{"formula": "amorphous-phase InGaZnO₄", "case": "Zn atom (bonded to 4 O; 1.98 Å from the defect) at an O vacancy (charge +2; the missing O was bonded to 1 Ga and 2 Zn; nearest metals Zn at 2.0 Å, Zn at 2.0 Å, Ga at 2.6 Å, Ga at 2.9 Å and In at 3.7 Å)", "xc": "LAK on r²SCAN geometries", "remark": "such values missed their lab check; a learned potential made the glass; includes a lasting rearrangement of the glass", "⁶⁷Zn quadrupolar coupling constant C_Q [MHz]": 28.9}